First-principles data

Sc$_3$FeGa$_5$ (Amm2) was studied in r²SCAN, where its μ$_{0M}$ equals 0.13 T and its Fermi-level spin polarization equals -61 %. Within r²SCAN, TiIr$_3$Ga$_2$ (P4/mmm) is found to have an imaginary dielectric function ε$_2$ (interband only) at 0.5 eV of 24, an imaginary dielectric function ε$_2$ (interband only) at 0.75 eV of 15, an imaginary dielectric function ε$_2$ (interband only) at 1 eV of 16, an imaginary dielectric function ε$_2$ (interband only) at 1.25 eV of 21, an imaginary dielectric function ε$_2$ (interband only) at 1.5 eV of 23 and an imaginary dielectric function ε$_2$ (interband only) at 2 eV of 16. VFeCoNi (Pmmm) was studied in r²SCAN, where its C$_{44}$ equals 168 GPa, its C$_{55}$ equals 167 GPa and its C$_{66}$ equals 150 GPa. Within r²SCAN, Y2HfInN (P4/mmm) is found to have an In 5p electron count per atom (filled states) of 2.5, an occupied In 5p band center relative to the Fermi level of -2.05 eV, a N 2p electron count per atom (filled states) of 4.1 and an occupied N 2p band center relative to the Fermi level of -4.42 eV. Within r2SCAN+U, BaNdFe2O5 (P4/mmm) is found to have a mean Bader basin volume V$_{Bader}$ of Ba of 21.9 Å^3, a mean Bader basin volume V$_{Bader}$ of Nd of 15.5 Å^3, a mean Bader basin volume V$_{Bader}$ of Fe of 9.5 Å^3 and a mean Bader basin volume V$_{Bader}$ of O of 12.7 Å^3. RbAuUSe$_2$S (C2/m) was studied in r2SCAN+rVV10, where its density of states effective mass for electrons equals 8.4 m₀, its effective DOS N$_c$ (T = 300 K) equals 6.1e+20 per cm³, its energy difference from the first conduction band to the next with the same spin equals 0.00 eV, its hole eff. mass equals 7.1 m₀, its effective hole mass for density of states calculations equals 6.4 m₀ and its effective density of states for holes at T = 300 K equals 4.1e+20 per cm³. C$_{14}$H$_{22}$CoN$_4$O$_{12}$ (P$\bar{1}$) was studied in r2SCAN+rVV10 shifted to the HSE06 gap, where its long-wavelength refractive index equals 1.64, its high-frequency dielectric constant equals 2.68, its refractive index at 589 nm equals 1.66, its long-wavelength Δn equals 0.282, its 589 nm birefringence equals 0.309 and its Abbe coefficient equals 37. Within r²SCAN, ScPd$_4$Sn (C2/m) is found to have a modulus of rigidity of 34.4 GPa, an elastic modulus of 95.6 GPa, a Poisson ratio of 0.39, a ρ of 9.89 g/cm^3, a K of 146 GPa and a universal anisotropy index (5G_V/G$_R$ + K$_V$/K$_R$ − 6) of 2.2.